Computed values

Calculations on the reaction Ru(chd)(CO)3 → C9H7O3Ru* + H* (by C-H scission; Ru(chd)(CO)3 = tricarbonyl(1,3-cyclohexadiene)ruthenium) at a full inhibitor layer of pyridine (bound by pyridine → pyridine*; 2.5 per nm²) on clean Ru(0001) surface (in-plane cell area 1.57 nm²) with r2SCAN+rVV10 (remark: the inhibitors move aside, over an unknown barrier) yield a Bader charge of the reacting Ru atom at the transition state of 0.03 e, a Bader charge of the reacting C atom at the transition state of -0.02 e and a Bader charge of the reacting H atom at the transition state of -0.18 e.